First-principles data

At the OFR2 level, cubic In3Au in Fm-3m, no. 225 (remark: doubtful: the cell and its end members may not have kept one structure) shows an enthalpy of mixing ΔH_mix with respect to pure Im-3m gold and Im-3m indium of -13.59 meV per atom.